Computed values

Formula; Symmetry; Case; observed; Functional; Remark; Result
Co8In; I4/mmm; -; -; PBEsol; -; volume 11.3 Å³/atom
corundum-type In2S3; -; silicon substituting for indium, 1 in 12; undoped In2S3 (β, I41/amd): band gap = 2.0 eV (direct); PBEsol; -; "calculated largest spacing between adjacent energy levels near the Fermi level 0.214 eV; calculated HOMO-LUMO gap 0.000 eV"
(110)-oriented Rb2RhCo2S4 surface; Fmmm; 7.4 Å film; -; HISS; -; maximum site-projected spin moment 1.954 Bohr magnetons
Ti4Co7Ge3Si3; R3m; copper substituting for cobalt (12-fold site), 1 in 14; -; BEEF-vdW; doubtful: it includes the strain energy of another functional's geometry; substitutional energy 1.03 eV
Fe8CoPt5Ni2; C2/m; middle pair; -; r²SCAN; -; "density of states N(E) averaged over approximately EF ± 0.4 eV 0.639 states/eV per atom; spin polarization near the Fermi level -57.41 %; net magnetic moment of the simulation cell (spin only) 58.98 Bohr magnetons; maximum site-projected spin moment 3.236 Bohr magnetons; pair binding energy (negative = bound) -0.083 eV"
IrSn2; Fm-3m; antimony substituting for tin, 1 in 16; -; r²SCAN; -; substitutional energy 0.06 eV
Ge2SiC; R3m; -; -; PBEsol; -; density of states N(E) averaged over approximately EF ± 0.4 eV 0.195 states/eV per atom
Sn3F8; P21/c; arsenic substituting for tin (6-fold site), 1 in 12; -; HSE06; -; "calculated HOMO-LUMO gap 1.572 eV; net magnetic moment of the simulation cell (spin only) 1 Bohr magnetons"